Simulation summary

Within PBEsol on r²SCAN geometries, the model's only W atom bonded to nine W and one O in the electrode in a stack of metal-insulator-metal structure with W(110) electrodes and an amorphous HfO2 dielectric (remark: atoms' shifts narrowly missed their lab check; one small model of the interface; the stack has a lower, rebuilt form) is found to have an initial-state W 4f binding-energy shift (relative to the mean line inside the electrode) of -0.05 eV.